Calculated properties

With r2SCAN+rVV10, we obtain for La$_6$AsP$_4$ [Cmcm] an average volume per atom of 28.9 Å³ per atom. With DFT-r2SCAN, we obtain for Y8Sn5Sb [I-4] a N(E$_F$) including spin-orbit coupling of 0.67 per eV per atom. With DFT-r2SCAN, we obtain for Ta$_3$Fe$_3$N [Fd$\bar{3}$m] a B$_0$ of 243 GPa. With DFT-r2SCAN, we obtain for Lu2Ni3B6 [Cmmm] a real part ε$_1$ of the complex permittivity for 633 nm light of -4.9 and an imaginary part of the dielectric function at 633 nm of 20. With DFT-HSE06, we obtain for Rb$_3$SrHg$_2$F$_9$ [P$\bar{3}$m1] a computed min. direct gap of 3.94 eV, a computed E$_g$^SOC of 3.82 eV and a computed minimum direct band gap with spin-orbit coupling of 3.82 eV. Calculations on YZr$_5$ [Amm2] with DFT-r2SCAN yield a mean atoms-in-molecules (AIM) charge on Y of 1.00 e and a mean atoms-in-molecules (AIM) charge on Zr of -0.20 e. Calculations on LaPd$_2$BiAs [P4/nmm] with DFT-r2SCAN yield a real part ε$_1$ of the complex permittivity for 633 nm light of 4.1 and an imaginary part of the dielectric function at 633 nm of 16. Calculations on Ti$_4$Pd$_3$Au$_2$ [C2/m] with DFT-r2SCAN yield a largest local spin moment inside an integration sphere of 0.75 μB.